Computed values

- CH₃CO on O/Rh(111) at an O precoverage of 11.9 atoms/nm², A = 1.01 nm²: rev-vdW-DF2 minimum adsorbate–surface C–Rh distance 2.09 Å, C-H bond length of the adsorbed species 1.10 Å, C-C bond length of the adsorbed species 1.51 Å, C-O bond length of the adsorbed species 1.20 Å